| formula | symmetry | system | theory | remark | isotropic ²⁹Si hyperfine coupling a [MHz] | axial ²⁹Si hyperfine coupling b (A∥ = a + 2b) [MHz] |
|---|---|---|---|---|---|---|
| c-elemental silicon | - | Ge–Te complex (Ge_Si–Te_Si), charge +1, spin 1/2, about C3v symmetry, nucleus: Si with 3 Si at 2.33 to 2.34 Å and 1 Te at 2.64 Å, 4.39 Å from the atom with the most spin, mean of 3 alike | DFT-HSE06 | probably depends on the cell's size; sensitive to the k-mesh; the isotropic part lacks core polarization | -8.85 | -8.79 |
| 3C-SiC | F-43m | Mg on Si's site, 3C polytype, charge -1, spin 1/2, about C3v symmetry, nucleus: Si with 4 C at 1.88 to 1.89 Å, 3.38 Å from the atom with the most spin, mean of 3 alike | r2SCAN on HSE06 geometries | the isotropic part lacks core polarization | 3.92 | -0.35 |